Calculated properties

HSE06 + SOC run on In0.4375Al0.4375Ga0.125As0.25P0.75/InP on InP(001) finished: conduction band lineup (InP measured from In₀.₄₃₇₅Al₀.₄₃₇₅Ga₀.₁₂₅As₀.₂₅P₀.₇₅) = -0.456 eV
HSE06 + SOC run on GaAs/AlAs₀.₀₆₂₅P₀.₇₅Sb₀.₁₈₇₅ heterojunction, (001) orientation, at the in-plane lattice constant of GaAs (remark: the electron barrier from the first layer into the second and hole barrier from the first layer into the second missed their lab checks) finished: conduction band lineup (AlAs₀.₀₆₂₅P₀.₇₅Sb₀.₁₈₇₅ measured from GaAs) = -0.128 eV
HSE06 + SOC run on In₀.₂₅Al₀.₇₅N/Al₀.₁₈₇₅Ga₀.₈₁₂₅N heterojunction, (0001) orientation, at the in-plane lattice constant of GaN (remark: the electron barrier from the first layer into the second missed its lab check) finished: conduction band lineup (Al₀.₁₈₇₅Ga₀.₈₁₂₅N measured from In₀.₂₅Al₀.₇₅N) = 0.178 eV
HSE06 + SOC run on Al₀.₆₈₇₅Ga₀.₃₁₂₅As₀.₅₆₂₅Sb₀.₄₃₇₅/In₀.₀₆₂₅Al₀.₉₃₇₅As heterojunction, (001) orientation, at the in-plane lattice constant of InP finished: conduction band lineup (In₀.₀₆₂₅Al₀.₉₃₇₅As measured from Al₀.₆₈₇₅Ga₀.₃₁₂₅As₀.₅₆₂₅Sb₀.₄₃₇₅) = -0.364 eV
HSE06 + SOC run on In0.5Al0.5As0.1875P0.8125/In0.1875Al0.8125P0.875Sb0.125 on GaAs(001) (remark: the electron barrier from the first layer into the second and hole barrier from the first layer into the second missed their lab checks) finished: conduction band lineup (In₀.₁₈₇₅Al₀.₈₁₂₅P₀.₈₇₅Sb₀.₁₂₅ measured from In₀.₅Al₀.₅As₀.₁₈₇₅P₀.₈₁₂₅) = -0.154 eV
HSE06 + SOC run on In₀.₂₅Al₀.₄₃₇₅Ga₀.₃₁₂₅N/GaN heterojunction, (0001) orientation, at the in-plane lattice constant of GaN finished: conduction band lineup (GaN measured from In₀.₂₅Al₀.₄₃₇₅Ga₀.₃₁₂₅N) = 0.264 eV, calculated band gap Eg of In₀.₂₅Al₀.₄₃₇₅Ga₀.₃₁₂₅N = 3.058 eV
HSE06 + SOC run on In₀.₅Al₀.₃₁₂₅Ga₀.₁₈₇₅P/In₀.₁₈₇₅Al₀.₁₈₇₅Ga₀.₆₂₅As heterojunction, (001) orientation, at the in-plane lattice constant of GaAs finished: conduction band lineup (In₀.₁₈₇₅Al₀.₁₈₇₅Ga₀.₆₂₅As measured from In₀.₅Al₀.₃₁₂₅Ga₀.₁₈₇₅P) = -0.279 eV
HSE06 + SOC run on In₀.₂₅Al₀.₇₅N/In₀.₀₆₂₅Ga₀.₉₃₇₅N heterojunction, (0001) orientation, at the in-plane lattice constant of GaN (remark: the electron barrier from the first layer into the second missed its lab check) finished: conduction band lineup (In₀.₀₆₂₅Ga₀.₉₃₇₅N measured from In₀.₂₅Al₀.₇₅N) = -0.198 eV
HSE06 + SOC run on In0.3125Ga0.6875As/In0.5Ga0.5P on AlP0.625Sb0.375(001) finished: conduction band lineup (In₀.₅Ga₀.₅P measured from In₀.₃₁₂₅Ga₀.₆₈₇₅As) = 0.401 eV
HSE06 + SOC run on In₀.₄₃₇₅Al₀.₅₆₂₅P/Al₀.₁₈₇₅Ga₀.₈₁₂₅As heterojunction, (001) orientation, at the in-plane lattice constant of GaAs finished: conduction band lineup (Al₀.₁₈₇₅Ga₀.₈₁₂₅As measured from In₀.₄₃₇₅Al₀.₅₆₂₅P) = -0.023 eV
HSE06 + SOC run on InP0.375Sb0.625/InP0.125Sb0.875 on In0.5625Al0.4375Sb(001) finished: conduction band lineup (InP₀.₁₂₅Sb₀.₈₇₅ measured from InP₀.₃₇₅Sb₀.₆₂₅) = 0.088 eV, valence band lineup (InP₀.₃₇₅Sb₀.₆₂₅ measured from InP₀.₁₂₅Sb₀.₈₇₅) = -0.162 eV, calculated band gap Eg of InP₀.₃₇₅Sb₀.₆₂₅ = 0.184 eV, calculated band gap Eg of InP₀.₁₂₅Sb₀.₈₇₅ = 0.110 eV
HSE06 + SOC run on AlP₀.₄₃₇₅Sb₀.₅₆₂₅/In₀.₇₅Ga₀.₂₅As₀.₃₁₂₅P₀.₆₈₇₅ heterojunction, (001) orientation, at the in-plane lattice constant of AlP₀.₄₃₇₅Sb₀.₅₆₂₅ (remark: the electron barrier from the first layer into the second and hole barrier from the first layer into the second missed their lab checks) finished: conduction band lineup (In₀.₇₅Ga₀.₂₅As₀.₃₁₂₅P₀.₆₈₇₅ measured from AlP₀.₄₃₇₅Sb₀.₅₆₂₅) = -0.559 eV
HSE06 + SOC run on GaAs/AlP₀.₈₁₂₅Sb₀.₁₈₇₅ heterojunction, (001) orientation, at the in-plane lattice constant of GaAs (remark: the electron barrier from the first layer into the second and hole barrier from the first layer into the second missed their lab checks) finished: conduction band lineup (AlP₀.₈₁₂₅Sb₀.₁₈₇₅ measured from GaAs) = -0.170 eV
HSE06 + SOC run on AlAs/In₀.₃₁₂₅Al₀.₅Ga₀.₁₈₇₅P heterojunction, (001) orientation, at the in-plane lattice constant of GaAs finished: conduction band lineup (In₀.₃₁₂₅Al₀.₅Ga₀.₁₈₇₅P measured from AlAs) = 0.007 eV
HSE06 + SOC run on AlAs₀.₈₁₂₅P₀.₁₈₇₅/In₀.₄₃₇₅Al₀.₅₆₂₅P heterojunction, (001) orientation, at the in-plane lattice constant of AlAs finished: conduction band lineup (In₀.₄₃₇₅Al₀.₅₆₂₅P measured from AlAs₀.₈₁₂₅P₀.₁₈₇₅) = 0.091 eV
HSE06 + SOC run on Ge/GaP0.5625Sb0.4375 on GaAs(110) (remark: this method failed a lab check: barrier for electrons) finished: conduction band lineup (GaP₀.₅₆₂₅Sb₀.₄₃₇₅ measured from Ge) = 0.292 eV